Calculated properties

| crystal | symmetry | functional | result |
|---|---|---|---|
| Ni2SiO4 spinel | - | HSE06, on the structure from r2SCAN+U | optical permittivity ε_opt 3.80 |
| ZnErCsTe3 | Cmcm | r²SCAN | incompressibility 21 GPa |